DFT results

ωB97M-V//ωB97X-D3(BJ) predicts that the gas-phase dissociative electron attachment e⁻ + ZnMe(CH2SiMe3) → Zn(CH2SiMe3)⁻ + CH3 (remark: not checked against measurements) has a 0 K thermochemical threshold energy of 2.07 eV.
B2GP-PLYP-D3(BJ)//ωB97X-D3(BJ) gives the loss of O⁻ from HfOCl on gas-phase electron attachment to leave neutral HfCl (remark: not checked against measurements; spin-contaminated) a 0 K thermochemical threshold energy of 6.29 eV.
PBE0-D3(BJ)//ωB97X-D3(BJ) gives the electron-induced dipolar dissociation of gaseous CF2ICF2I into F⁻ and CF2ICFI⁺ (parent molecule: tetrafluoro-1,2-diiodoethane) (remark: not checked against measurements) a 0 K thermochemical threshold energy of 9.49 eV.
CCSD(T)//ωB97X-D3(BJ) predicts that gas-phase dissociative attachment (e + AlCl(NH2) → NH2⁻ + AlCl) (remark: not checked against measurements) has a 0 K thermochemical threshold energy of 1.74 eV.
ωB97M-V//ωB97X-D3(BJ) gives the loss of H⁻ from SiH2(OH)2 on gas-phase electron attachment to leave neutral SiH(OH)2 (remark: not checked against measurements) a 0 K thermochemical threshold energy of 3.28 eV.
ωB97M-V//ωB97X-D3(BJ) gives the gas-phase dissociative electron attachment e⁻ + SiH3(NMe2) → SiH2(NMe2)⁻ + H (remark: not checked against measurements) a 0 K thermochemical threshold energy of 2.62 eV.
B2GP-PLYP-D3(BJ)//ωB97X-D3(BJ) predicts that the reaction CH2=CF(g) + e⁻ → C2HF⁻(g) + H(g) (parent molecule: 1-fluorovinyl radical) (remark: not checked against measurements) has a 0 K thermochemical threshold energy of 2.38 eV.
CCSD(T)//ωB97X-D3(BJ) predicts that the gas-phase dissociative ionization e⁻ + TaOF2 → TaF2 + O⁺ + 2 e⁻ (remark: not checked against measurements; a ground state's spin is unsure) has a 0 K thermochemical threshold energy of 21.52 eV.
ωB97M-V//ωB97X-D3(BJ) gives the electron-induced dipolar dissociation of gaseous HfFCl3 into Cl⁻ and HfFCl2⁺ (remark: not checked against measurements) a 0 K thermochemical threshold energy of 9.53 eV.
r2SCAN-D4//ωB97X-D3(BJ) gives the loss of Br⁻ from SeBr(NH2) on gas-phase electron attachment to leave neutral Se(NH2) (remark: not checked against measurements) a 0 K thermochemical threshold energy of -1.15 eV.
CCSD(T)//ωB97X-D3(BJ) gives the dissociative (e,2e) reaction of gas-phase C2F2 leading to neutral C2F and the F⁺ ion (parent molecule: difluoroacetylene) a 0 K thermochemical threshold energy of 22.68 eV.
PBE0-D3(BJ)//ωB97X-D3(BJ) predicts that the gas-phase dissociative ionization e⁻ + Mo(NtBu)2(NH2) → Mo(NtBu)(NH2) + NtBu⁺ (rearranged) + 2 e⁻ (remark: not checked against measurements) has a 0 K thermochemical threshold energy of 10.51 eV.
PBE0-D3(BJ)//ωB97X-D3(BJ) predicts that the gas-phase dissociative ionization e⁻ + Si(iPr)3 → Si(iPr)2 + iPr⁺ + 2 e⁻ (remark: not checked against measurements) has a 0 K thermochemical threshold energy of 9.77 eV.
PBE0-D3(BJ)//ωB97X-D3(BJ) predicts that the gas-phase dissociative electron attachment e⁻ + ZrCpCl2 → ZrCpCl⁻ + Cl (remark: not checked against measurements; a ground state's spin is unsure) has a 0 K thermochemical threshold energy of 4.21 eV.
PBE0-D3(BJ)//ωB97X-D3(BJ) gives the gas-phase ion-pair formation e⁻ + GaCl2(StBu) → GaCl2⁻ + StBu⁺ (rearranged) + e⁻ (remark: not checked against measurements) a 0 K thermochemical threshold energy of 6.60 eV.
r2SCAN-D4//ωB97X-D3(BJ) gives the gas-phase dissociative ionization e⁻ + MoCl3(PMe3) → MoCl2(PMe3) + Cl⁺ + 2 e⁻ (remark: not checked against measurements; a ground state's spin is unsure) a 0 K thermochemical threshold energy of 16.79 eV.